Simulation summary

HfIr3 in Pm-3m was studied in r2SCAN (remark: without LO-TO splitting), where its highest optical phonon frequency at Γ equals 175 1/cm.
Within HSE06, BaSrBiAsO6 in R3, rhombohedral is found to have a calculated direct gap Eg,dir of 3.890 eV.